First-principles data

NpAc<sub>3</sub>P<sub>2</sub>N<sub>8</sub> (P-3m1, No. 164)
functional: DFT-r2SCAN
distance to the next valence band of its spin: 0.53 eV